r²SCAN run on Y₄Sn₂N (I4/mmm), on the lattice of Y4Ge2N finished: DOS near E_F (about ±0.2 eV) = 0.687 states/eV per atom
GGA-PBEsol run on Pb4CGe3 (P3m1) finished: DOS near E_F (about ±0.2 eV) = 0.349 states/eV per atom
GGA-PBEsol run on Ta2Ru3In (P4/mmm) finished: DOS near E_F (about ±0.2 eV) = 0.649 states/eV per atom, direction-averaged Drude plasma frequency = 3.401 eV, Drude plasma frequency for light polarized in the basal plane = 4.110 eV, Drude plasma energy ħω_p along the c axis = 0.951 eV, direction-averaged ρλ = 16.40 10⁻¹⁶ Ω m², bulk resistivity × MFP, basal plane = 11.25 10⁻¹⁶ Ω m²
r²SCAN-L run on HfMoGe4 (C2/m), on the lattice of NbMoGe4 finished: DOS near E_F (about ±0.2 eV) = 0.305 states/eV per atom
optB86b-vdW run on ZrNb3C3 (R3m), at 4.5 GPa (remark: doubtful: the average over energy may be far from the value at the Fermi level itself, and can even change the other way) finished: DOS near E_F (about ±0.2 eV) = 0.628 states/eV per atom
HSE run on Ti5Al2 (C2/m) finished: DOS near E_F (about ±0.2 eV) = 0.591 states/eV per atom, shear modulus (VRH average) = 67.38 GPa, E_VRH = 170.9 GPa, ν_VRH = 0.269, isotropic aggregate V_P = 7.110 km/s, transverse wave speed c_T in a polycrystalline solid = 3.999 km/s
PBEsol+SOC run on Na2MoBr6 (R-3), -4.5% uniaxial strain along [11-20] finished: DOS near E_F (about ±0.2 eV) = 0.584 states/eV per atom, largest atomic spin magnetic moment = 1.685 μ_B, maximum absolute local orbital moment = 0.151 μ_B
LDA run on ordered Ga₀.₅Al₀.₅As₀.₂₅Sb₀.₇₅ (P3m1), -2% biaxial strain in the (11-20) plane finished: DOS near E_F (about ±0.2 eV) = 0.030 states/eV per atom, E_strained − E_unstrained = 8.238 meV/atom, average in-plane normal stress (+ tensile, − compressive) = -2.513 GPa
r²SCAN+D3(BJ) run on 1T-VS₂, -1.2% uniaxial strain along [11-20] finished: DOS near E_F (about ±0.2 eV) = 0.341 states/eV per atom, average v_F = 1.800 10⁵ m/s, spin polarisation of the electronic states near the Fermi level = 52.42 %, largest atomic spin magnetic moment = 1.055 μ_B, E_strained − E_unstrained = 1.126 meV/atom, axial stress under uniaxial loading (tensile positive) = -1.588 GPa
HSE run on ScRhPt₂ (P4/mmm), -2% uniaxial strain along [100] finished: DOS near E_F (about ±0.2 eV) = 0.590 states/eV per atom, average v_F = 5.718 10⁵ m/s, E_strained − E_unstrained = 4.424 meV/atom, axial stress under uniaxial loading (tensile positive) = -4.519 GPa
MS1 run on ordered YTe₀.₅Se₁.₅ (P4̄m2) finished: DOS near E_F (about ±0.2 eV) = 0.157 states/eV per atom
GGA-PBEsol run on InB₄As₂P₃ (R3m) finished: DOS near E_F (about ±0.2 eV) = 0.182 states/eV per atom
GGA-PBEsol run on L12 FePd₃, at 2.5 GPa finished: DOS near E_F (about ±0.2 eV) = 0.923 states/eV per atom, average v_F = 2.964 10⁵ m/s, spin polarisation of the electronic states near the Fermi level = -48.87 %, largest atomic spin magnetic moment = 3.316 μ_B; vs measured: FePd3 (Cu3Au type, Pm-3m) at ambient pressure: ordered moment = 2.73 μB (for Fe, 300 K, neutron diffraction and magnetization)
r²SCAN run on Ba2AgCu (R3m), -3% biaxial strain in the (11-20) plane, other dimensions held finished: DOS near E_F (about ±0.2 eV) = 0.684 states/eV per atom, average v_F = 3.681 10⁵ m/s, E_strained − E_unstrained = 9.173 meV/atom, average in-plane normal stress (+ tensile, − compressive) = -1.327 GPa
HSE run on Cu₃Zn₅ (Cmmm), on the lattice of Pt3Zn5 finished: DOS near E_F (about ±0.2 eV) = 0.181 states/eV per atom
rSCAN run on Hf₄SiC₂S (P6̄m2) finished: DOS near E_F (about ±0.2 eV) = 0.340 states/eV per atom